ωB97M-V/SMD//B3LYP-D4 gives the second transition state in the aqueous cleavage of the Si-O bond of Si(OSiH3)2F-OSiH3 (a cluster model of SiO2) by water (helped by H2PO4⁻) (3 further explicit waters, etchant at 1 mol/L, associative path; at this point: H transfer) a Si-O Wiberg bond order (bond to the leaving group) of 0.65, a net atomic charge of the silicon centre from intrinsic atomic orbitals of 1.89 e and a leaving O atom charge (IAO) of -0.99 e.
ωB97M-V/SMD//B3LYP-D4 gives the first intermediate in the aqueous cleavage of the Si-O bond of Si(OH)F2-OSiH3 (a cluster model of SiO2) by NH2OH (by its O) (3 further explicit waters, etchant at 1 mol/L, associative path; at this point: adduct) a Si-O Wiberg bond order (bond to the leaving group) of 0.68, a net atomic charge of the silicon centre from intrinsic atomic orbitals of 1.97 e and a leaving O atom charge (IAO) of -1.03 e.
ωB97M-V/SMD//B3LYP-D4 predicts that the intermediate in the aqueous cleavage of the Si-O bond of C6H18O3Si3 (SMILES C[Si]1(C)O[Si](C)(C)[O:2][Si:1](C)(C)O1, between its mapped atoms) by OH⁻ (3 further explicit waters, etchant at 1 mol/L, associative path; at this point: adduct) has a Si-O Wiberg bond order (bond to the leaving group) of 0.44, a net atomic charge of the silicon centre from intrinsic atomic orbitals of 1.64 e and a leaving O atom charge (IAO) of -1.01 e.
ωB97M-V/SMD//B3LYP-D4 predicts that the first transition state in the aqueous cleavage of the Si-O bond of Si(CH2Cl)(OH)2-OSiH3 (a cluster model of a low-k film or a silane's monolayer) by F⁻ (3 further explicit waters, etchant at 1 mol/L, associative path; at this point: Si-F forms) has a Si-O Wiberg bond order (bond to the leaving group) of 0.64, a net atomic charge of the silicon centre from intrinsic atomic orbitals of 1.80 e, a leaving O atom charge (IAO) of -1.03 e and a Si-F Wiberg bond order (forming bond) of 0.21.
ωB97M-V/SMD//B3LYP-D4 predicts that the first intermediate in the aqueous cleavage of the Si-O bond of Si(OH)2-O in the ring Si(OH)2O(SiH2O)2 (a cluster model of strained SiO2) by H3PO4 (3 further explicit waters, etchant at 1 mol/L, associative path; at this point: adduct) has a Si-O Wiberg bond order (bond to the leaving group) of 0.67, a net atomic charge of the silicon centre from intrinsic atomic orbitals of 1.86 e and a leaving O atom charge (IAO) of -1.02 e.
ωB97M-V/SMD//B3LYP-D4 gives the first transition state in the aqueous cleavage of the Si-O bond of Si(NH2)(OH)2-OSiH3 (a cluster model of silicon oxynitride) by HF (3 further explicit waters, etchant at 1 mol/L, associative path; at this point: Si-F forms) a Si-O Wiberg bond order (bond to the leaving group) of 0.74, a net atomic charge of the silicon centre from intrinsic atomic orbitals of 1.91 e, a leaving O atom charge (IAO) of -1.02 e and a Si-F Wiberg bond order (forming bond) of 0.13.
ωB97M-V/SMD//B3LYP-D4 predicts that the third transition state in the aqueous cleavage of the Si-O bond of Si(CH(CH3)2)(OH)2-OSiH3 (a cluster model of a low-k film or a silane's monolayer) by HF with H3O⁺ (3 further explicit waters, etchant at 1 mol/L, its parts already together, associative path; at this point: H transfer) has a Si-O Wiberg bond order (bond to the leaving group) of 0.31, a net atomic charge of the silicon centre from intrinsic atomic orbitals of 1.83 e and a leaving O atom charge (IAO) of -0.83 e.
ωB97M-V/SMD//B3LYP-D4 predicts that the second transition state in the aqueous cleavage of the Si-O bond of Si(CH3)(OH)2-OSiH3 (a cluster model of a low-k organosilicate) by H3PO4 with H3O⁺ (3 further explicit waters, etchant at 1 mol/L, its parts already together, associative path; at this point: Si-O breaks and H transfer) has a Si-O Wiberg bond order (bond to the leaving group) of 0.41, a net atomic charge of the silicon centre from intrinsic atomic orbitals of 1.77 e and a leaving O atom charge (IAO) of -0.91 e.
ωB97M-V/SMD//B3LYP-D4 gives the first intermediate in the aqueous cleavage of the Si-O bond of SiF3-OSO2OH (a cluster model of SiO2 in sulfuric acid) by acid hydrolysis with H3O⁺ (3 further explicit waters, etchant at 1 mol/L, associative path; at this point: adduct) a Si-O Wiberg bond order (bond to the leaving group) of 0.67, a net atomic charge of the silicon centre from intrinsic atomic orbitals of 2.06 e and a leaving O atom charge (IAO) of -0.95 e.
ωB97M-V/SMD//B3LYP-D4 gives the second transition state in the aqueous cleavage of the Si-O bond of Si(OSiH3)(OH)2-OSiH3 (a cluster model of SiO2) by HF (2 further explicit waters, etchant at 1 mol/L, associative path; at this point: H transfer) a Si-O Wiberg bond order (bond to the leaving group) of 0.45, a net atomic charge of the silicon centre from intrinsic atomic orbitals of 1.91 e and a leaving O atom charge (IAO) of -0.93 e.
ωB97M-V/SMD//B3LYP-D4 predicts that the first transition state in the aqueous cleavage of the Si-O bond of Si(OH)3-OB(OH)2 (a cluster model of borosilicate glass) by HF2⁻ (3 further explicit waters, etchant at 1 mol/L, associative path; at this point: Si-F forms) has a Si-O Wiberg bond order (bond to the leaving group) of 0.62, a net atomic charge of the silicon centre from intrinsic atomic orbitals of 1.92 e, a leaving O atom charge (IAO) of -0.89 e and a Si-F Wiberg bond order (forming bond) of 0.23.
ωB97M-V/SMD//B3LYP-D4 predicts that the first intermediate in the aqueous cleavage of the Si-O bond of SiF3-OSiH3 (a cluster model of SiO2) by water (helped by NH4⁺) (3 further explicit waters, etchant at 1 mol/L, associative path; at this point: adduct) has a Si-O Wiberg bond order (bond to the leaving group) of 0.67, a net atomic charge of the silicon centre from intrinsic atomic orbitals of 2.03 e and a leaving O atom charge (IAO) of -1.01 e.
ωB97M-V/SMD//B3LYP-D4 gives the first transition state in the aqueous cleavage of the Si-O bond of Si(OH)3-OSi(OH)3 (a cluster model of SiO2) by water (helped by acetic acid) (3 further explicit waters, etchant at 1 mol/L, associative path; at this point: Si-O forms and 2 H transfers) a Si-O Wiberg bond order (bond to the leaving group) of 0.55, a net atomic charge of the silicon centre from intrinsic atomic orbitals of 1.87 e, a leaving O atom charge (IAO) of -1.04 e and a Si-O Wiberg bond order (forming bond) of 0.51.
ωB97M-V/SMD//B3LYP-D4 predicts that the third transition state in the aqueous cleavage of the Si-O bond of Si(OH)3-OAl(OH)3⁻ (a cluster model of a silicate of Al) by OH⁻ (3 further explicit waters, etchant at 1 mol/L, associative path; at this point: Si-O breaks) (remark: continuum solvation is poor at so high a charge) has a Si-O Wiberg bond order (bond to the leaving group) of 0.24, a net atomic charge of the silicon centre from intrinsic atomic orbitals of 1.88 e and a leaving O atom charge (IAO) of -0.94 e.
ωB97M-V/SMD//B3LYP-D4 predicts that the fourth transition state in the aqueous cleavage of the Si-O bond of Si(OSiH3)F2-OSiH3 (a cluster model of SiO2) by water (helped by acetic acid) (3 further explicit waters, etchant at 1 mol/L, associative path; at this point: Si-O breaks) has a Si-O Wiberg bond order (bond to the leaving group) of 0.20, a net atomic charge of the silicon centre from intrinsic atomic orbitals of 2.01 e and a leaving O atom charge (IAO) of -0.88 e.
ωB97M-V/SMD//B3LYP-D4 predicts that the first transition state of Si-O bond breaking in the wet etching of SiO2 by aqueous NH2O⁻ (cluster model SiF3-OSi(OH)3) (3 further explicit waters, etchant at 1 mol/L, associative path; at this point: Si-O forms and H transfer) has a Si-O Wiberg bond order (bond to the leaving group) of 0.79, a net atomic charge of the silicon centre from intrinsic atomic orbitals of 2.05 e, a leaving O atom charge (IAO) of -1.03 e and a Si-O Wiberg bond order (forming bond) of 0.25.